First-principles data

r2SCAN+rVV10 gives an isolated slab with 6 metal-atom layers built from bulk ferroelectric Pca21 HfO2 in the (100) orientation (polar axis along c, 4 H2O adsorbed on each surface per 25 Å² cell) (remark: not checked against measurements; some molecules are loosely bound and turn easily; sensitive to the arrangement of H) a magnitude of the vacuum-level offset between the two faces of 0.01 eV and a change in ionization potential relative to the bare film (from the bulk VBM, averaged over both surfaces) of -2.40 eV.
r2SCAN on r2SCAN+rVV10 geometries gives an isolated slab with 8 metal-atom layers built from bulk ferroelectric Pca21 Hf0.5Zr0.5O2 in the (110) orientation (P ∥ c, alternating Hf/Zr planes, 3 HF(ads)/37 Å² on each face) (remark: not checked against measurements; sensitive to the arrangement of H) a magnitude of the vacuum-level offset between the two faces of 0.00 eV.
LDA on r2SCAN+rVV10 geometries predicts that a free-standing (001) film of 6 cation layers cut from monoclinic (P21/c) ZrO2 (with 1 NH3 taken up on each face per 27 Å² cell) (remark: not checked against measurements; sensitive to the arrangement of H) has a magnitude of the vacuum-level offset between the two faces of 0.00 eV.